| formula | case | functional | remark | solute-induced increase in specific grain boundary resistance [fΩ m²] | specific resistance [fΩ m²] | mean reflection coefficient for electrons [%] | Landauer conductance divided by cross-sectional area [×10¹⁵ S/m²] |
|---|---|---|---|---|---|---|---|
| substitutional Ta on the Al site at the Σ5(310)[001] symmetric tilt grain boundary of CsCl-type RuAl | solute coverage 1.18 atoms/nm² | r2SCAN + Landauer transport | this method missed its lab check on pure metals' clean boundaries; the solute hardly binds there; the solute's site lies off the boundary plane; may not be converged | 0.030 | 2.42 | 76.0 | 0.3137 |
| interstitial O at the Σ9 (221)[1-10] symmetric tilt grain boundary in CsCl-type NiAl | 1.35 solute atoms per nm² | r2SCAN + Landauer transport | this method missed its lab check on pure metals' clean boundaries; a lower structure may exist; may not be converged | 0.050 | 1.16 | 55.2 | 0.4751 |
| Cl substituting for Si at the (011) twin boundary in MnP-type NiSi | 3.01 solute atoms per nm² | LAK + Landauer transport | the same calculation in r2SCAN missed its lab check on pure metals' clean boundaries; may not be converged | 0.31 | 2.20 | 55.2 | 0.2509 |
| F at the grain boundary of a Σ7 (321)[-111] symmetric tilt bicrystal of bcc Mo | at interstitial sites, 2.69 atoms nm⁻² of solute | LAK + Landauer transport | the same calculation in r2SCAN missed its lab check on pure metals' clean boundaries; may not be converged | 0.258 | 1.06 | 54.8 | 0.5170 |
| Ti-doped (10-11)[1-210] symmetric tilt grain boundary in hcp Ru | taking the place of ruthenium atoms, 2.53 solute atoms per square nanometre | r2SCAN + Landauer transport | this method missed its lab check on pure metals' clean boundaries; may not be converged | 0.15 | 0.434 | 41.4 | 0.9532 |
| O at the Σ3 (111)[1-10] symmetric tilt grain boundary (coherent twin) in fcc Rh | interstitial, 5.33 solute atoms per nm² | LAK + Landauer transport | the same calculation in r2SCAN missed its lab check on pure metals' clean boundaries; the solute hardly binds there; the solute's site lies off the boundary plane; may not be converged | 0.439 | 0.507 | 53.1 | 1.048 |
| Cl on the Si sublattice at the (011) twin in C54 TiSi2 | areal solute density 3.53 atoms/nm², lattice parameters ordered a < b < c | LAK + Landauer transport | the same calculation in r2SCAN missed its lab check on pure metals' clean boundaries | 1.53 | 2.34 | 59.0 | 0.2525 |
| Ta at the Σ5 (210)[001] symmetric tilt grain boundary in fcc Cu | substituting for Cu, 7.0 solute atoms per nm² | LAK + Landauer transport | the same calculation in r2SCAN missed its lab check on pure metals' clean boundaries; may not be converged | 0.83 | 0.975 | 53.0 | 0.5433 |
| H at the Σ5 [001] symmetric tilt grain boundary with (210) boundary plane in fcc Ir | at interstitial sites, 1.21 atoms nm⁻² of solute | PBEsol + spin-orbit coupling + Landauer transport | the same calculation in r2SCAN missed its lab check on pure metals' clean boundaries; may not be converged | -0.008 | 0.490 | 48.9 | 0.9982 |
| Ta-on-Mo substitutional defect at a C11b MoSi2 (112)/[1-10] symmetric tilt boundary | solute coverage 4.89 atoms/nm² | r2SCAN + Landauer transport | this method missed its lab check on pure metals' clean boundaries; may not be converged; sensitive to the cell, as the crystal has few channels | 32.1 | 47.0 | 86.0 | 0.01830 |
| interstitial O at the L1_2 Al3Sc Σ5 (210)[001] symmetric tilt grain boundary | solute coverage 2.68 atoms/nm² | r2SCAN + Landauer transport | this method missed its lab check on pure metals' clean boundaries; may not be converged | 0.59 | 2.13 | 55.1 | 0.2587 |